Calculated properties

With r2SCAN, we obtain for Mo substituting for Rh at the Σ5 (310)[001] symmetric tilt grain boundary in CsCl-type RhAl (substituting on the most open Rh site, one solute atom per 0.84 nm²) (remark: not checked against measurements) a segregation energy E_seg (zero: solute substituting in bulk RhAl, negative: bound) of -0.56 eV.